DFT results

* RuInO4 (space group P2_1/c): r2SCAN volume per atom 11.8 Å3/atom
* MgAg2ZrSe4 (space group I-4), +2.4% biaxial strain in the (001) plane: M06-SX effective mass of electrons 0.66 m₀
* Y2Ni8SiGe (space group Immm), -1% biaxial strain in the (001) plane: r2SCAN maximum first-shell bond length around nickel 2.884 Å, εzz (z normal to the (001) plane) 0.797 %
* Ti4Ru (space group I4/m): r2SCAN crystal density 6.053 g/cm^3, average distance from each atom to its closest neighbor 2.631 Å, a-axis length 7.209 Å, lattice constant c 3.089 Å, ⟨d⟩ from the Ru site to its 8 NNs 2.631 Å
* SnGe5Si2 (space group Pmm2): PBEsol+SOC density of electronic states g(E) within roughly 0.2 eV on either side of the Fermi level 0.020 states/eV per atom
* Sr2Ag2Bi2Se3S3 (space group Pm): M05 calculated E_gap 2.91 eV
* LaCuGa (space group P6_3/mmc): PET-OMAD-S (machine-learned potential) volume per atom 20.8 Å3/atom
* Cu2CdGeS2Te2 (space group Fmm2), ε_[001] = -0.75%, uniaxial: r2SCAN calculated direct band gap 0.241 eV
* Mn2Rh3Ge (space group P6_3/mmc), at the lattice parameters of Mn2Co3Ge: LDA net magnetization 1.15 Bohr magnetons per atom
* RuIn2 (space group P4/mmm): PBEsol ΘD (elastic) 318.3 K
* LaNbP2 (space group R-3m): PET-MAD-S 1.6 (machine-learned potential) (remark: without LO-TO splitting) top zone-centre optical mode 336 cm⁻¹
* RbMnSb (space group P4/nmm): SCAN effective mass of electrons 0.21 m₀
* fluorite-type tin dioxide: r2SCAN ΔHf -1.62 eV atom⁻¹ [lab value: SnO2 (cassiterite, P42/mnm): formation enthalpy -577.63 kJ/mol (298 K)]
* Sc3PtAu2 (space group P4/mmm): HSE06 softest optical mode frequency at q = 0 (negative if unstable) 53.04 cm⁻¹
* Mg2Hg2S3Se (space group R3m): LDA effective mass of electrons 0.06 m₀
* InGa3PSb3 (space group P3m1): SevenNet-0 (machine-learned potential) elastic stiffness coefficient c44 14.73 GPa, ν (Hill average) 0.329, calculated Vickers hardness (empirical relation) 2.325 GPa, speed of sound (longitudinal, polycrystalline) 3.436 km/s, aggregate shear-wave velocity VS 1.733 km/s, ΘD (elastic) 187.9 K
* Ta15Co (space group Cmmm): r2SCAN volume per atom 17.5 Å3/atom
* Y5Sc3Sb8 (space group R-3m): vdW-DF-C09 (remark: doubtful: it includes the strain energy of another functional's geometry) ΔHf -1.14 eV atom⁻¹
* IrPt4 (space group Immm): PBEsol density of electronic states g(E) within roughly 0.2 eV on either side of the Fermi level 1.505 states/eV per atom
* MgZnSe2 (space group P4/mmm): WC volume per atom 19.4 Å3/atom
* Pd2Co3In3 (space group P-62m): r2SCAN crystal density 9.104 g/cm^3, average distance from each atom to its closest neighbor 2.556 Å, a-axis length 6.356 Å, lattice constant c 3.826 Å, ⟨d⟩ from the Co site to its 12 NNs 2.932 Å
* Co8Rh3 (space group C2/m): PBEsol volume per atom 11.4 Å3/atom
* BaCuTe2 (space group P4/nmm), (001) in-plane biaxial strain of +0.5%: r2SCAN volume per atom 31.3 Å3/atom
* TiMnAs (space group P-62m), 120° spin structure: PBEsol volume per atom 13.5 Å3/atom
* MoSbBi (space group C2/m): HSE06 (remark: doubtful: it includes the strain energy of another functional's geometry) ΔHf 0.09 eV atom⁻¹
* NaGeP (space group R3m): PET-OMat-S (machine-learned potential) volume per atom 22.2 Å3/atom
* Zr6In2N (space group P4/mmm): r2SCAN ΔHf -0.68 eV atom⁻¹
* GePBr (space group P6_3mc): PBEsol+D3(BJ) calculated direct band gap 0.895 eV
* Sr2Cu2O5 (space group Pbam), ε_[100] = +1.2%, uniaxial: HSEsol volume per atom 12.0 Å3/atom
* VFe2Pt2 (space group C2/m), under uniaxial strain of +2% in the [010] direction, other dimensions fixed: PET-OMat-S (machine-learned potential) energy difference ΔE with respect to the unstrained lattice 3.355 meV per atom, σ_uniaxial (tensile > 0) 3.977 GPa
* ZrNi2P2 (space group I4/mmm): LAK volume per atom 13.2 Å3/atom
* TaMo4Se10 (space group P1), at 4.5 GPa: HSE06+D3(BJ) calculated E_gap 0.00 eV